## ordered Ga0.5Al0.5N (P3m1), P3m1-ordered, unlike-pair fraction 50%
PBE+D3 results
remark: doubtful: it includes the strain energy of another functional's geometry
relative energy vs. the P3m1 ordering with 33% heteroatomic pairs: 0.803 meV atom⁻¹